First-principles data

Formula	Space group	System	Functional	Result
Cu2CdSiTe2Se2	Fmm2	P_Si center, in the growth that favours it most	r2SCAN+rVV10 with HSE06 band edges	defect formation energy at the valence band maximum (q = +1) 0.99 eV; defect formation energy at the valence band maximum (q = 0) 1.73 eV; defect formation energy at the valence band maximum (q = -1) 2.71 eV
SnGeO3	R-3	(0001) surface, ending in Sn over 3 O, from the bulk band edges	DFT-HSE06	ionisation energy 5.1 eV
Hf3Si	Pm-3m	(100) surface, outermost layer HfSi, subsurface 2 Hf and, on the other side, outermost layer 2 Hf, subsurface HfSi	DFT-r2SCAN	surface energy γ̄ (mean of top and bottom surfaces) 1.78 J/m²; average tensile surface stress (τ11 + τ22)/2 3.0 N/m
3R-molybdenum sulfide selenide	-	Re_Mo center, in the growth that favours it most	r2SCAN+rVV10 with HSE06 band edges	defect formation energy at the valence band maximum (q = +1) 0.02 eV; defect formation energy at the valence band maximum (q = 0) 1.20 eV